First-principles data

At the r2SCAN+rVV10 level, initially bare hexagonal La2O3(0001), after adsorbing 0.8 HF per nm² (1.20 nm² cell) (remark: a rebuilt layer, which a real surface needn't reach) shows a q_La from Bader analysis before modification, averaged over surface La that will bond to 1 added F of 2.09 e, an avg. Bader partial charge, surface La carrying 1 added F, after modification of 2.10 e, a ⟨d(La–O)⟩ of the intact back bonds before modification for surface La bonded to 1 of the added F atoms of 2.572 Å and a post-modification average La–O back-bond distance (unbroken bonds) at surface La sites with 1 added F of 2.487 Å.

At the r2SCAN+rVV10 level, the Au(100) surface carrying 11.9 adsorbed iodine atoms per nm², with no termination before adsorption (1.34 nm² surface cell) (remark: a lower structure may exist; a rebuilt layer, which a real surface needn't reach) shows a mean net Bader charge before modification, lifted surface Au atoms bonded to 4 added I atoms of -0.05 e and a Bader charge after modification (mean), lifted surface Au bonded to 4 added I of 0.15 e.

At the r2SCAN+rVV10 level, fluorinated anatase TiO2(101), with 5.2 terminal F and 5.2 bridging F per nm², after adsorbing 6.9 HF per nm² (1.16 nm² cell) (remark: a rebuilt layer, which a real surface needn't reach) shows a mean net Bader charge before modification, lifted surface O atoms bonded to 2 added H atoms of -1.18 e, a Bader charge after modification (mean), lifted surface O bonded to 2 added H of -1.20 e, a mean interatomic distance r(O–Ti) in the unmodified structure for back bonds that remain intact when surface O binds 2 added H and is lifted of 1.966 Å and a mean d(O–Ti) of intact back bonds after modification (lifted surface O bearing 2 added H) of 2.075 Å.

According to r2SCAN+rVV10, 4H-SiC(000-1)–H (one H per topmost C) after Cl substitution at 9.2 sites per nm² (0.98 nm² surface cell) (remark: a rebuilt layer, which a real surface needn't reach; on the hexagonally stacked one of this polytype's two terraces) has a q_Si from Bader analysis before modification, averaged over surface Si that will bond to 1 added Cl of 2.91 e, an avg. Bader partial charge, surface Si carrying 1 added Cl, after modification of 2.91 e, a ⟨d(Si–C)⟩ of the intact back bonds before modification for surface Si bonded to 1 of the added Cl atoms of 1.873 Å and a post-modification average Si–C back-bond distance (unbroken bonds) at surface Si sites with 1 added Cl of 1.883 Å.

According to r2SCAN+rVV10, diamond(100)-(2×1), with one H on each dimer atom, after adsorbing 15.8 O per nm² (1.01 nm² cell) has a q_C from Bader analysis before modification, averaged over surface C that will bond to 1 added O of 0.01 e, an avg. Bader partial charge, surface C carrying 1 added O, after modification of 0.56 e, a mean C–C back-bond length before modification, for back bonds that stay intact, surface C bonded to 1 of the added O of 1.566 Å and a mean bond distance from surface C carrying 1 added O to its back-bonded C neighbours, intact bonds, after modification of 1.570 Å.

At the r2SCAN+rVV10 level, the previously adsorbate-free (111) face of Cu2O loaded with 9.7 HCl per square nanometer (1.24 nm² surface cell) (remark: a rebuilt layer, which a real surface needn't reach) shows a mean net Bader charge before modification, lifted surface O atoms bonded to 2 added H atoms of -1.08 e and a Bader charge after modification (mean), lifted surface O bonded to 2 added H of -1.20 e.

At the r2SCAN+rVV10 level, the Ag(111) surface carrying 3.5 adsorbed sulfur atoms per nm², with no termination before adsorption (0.86 nm² surface cell) shows a q_Ag from Bader analysis before modification, averaged over surface Ag that will bond to 1 added S of -0.02 e, an avg. Bader partial charge, surface Ag carrying 1 added S, after modification of 0.13 e, a mean Ag–Ag back-bond length before modification, for back bonds that stay intact, surface Ag bonded to 1 of the added S of 2.881 Å and a mean bond distance from surface Ag carrying 1 added S to its back-bonded Ag neighbours, intact bonds, after modification of 2.884 Å.

At the r2SCAN+rVV10 level, rearranged bare β-Si3N4(0001) after HF adsorption to a coverage of 0.7 nm⁻² (1.50 nm² surface cell) shows a q_N from Bader analysis before modification, averaged over surface N that will bond to 1 added H of -2.25 e, an avg. Bader partial charge, surface N carrying 1 added H, after modification of -1.97 e, a ⟨d(N–Si)⟩ of the intact back bonds before modification for surface N bonded to 1 of the added H atoms of 1.652 Å and a post-modification average N–Si back-bond distance (unbroken bonds) at surface N sites with 1 added H of 1.747 Å.